compound; system; method; remark; transition-state energy relative to the adsorbed reactant [eV]
reaction Ru(acac)* → Ru(CH3C(O)CHC(CH2)O)* + H* on Ru(10-15); acac: acetylacetonate; rev-vdW-DF2; this method missed its lab check; 0.33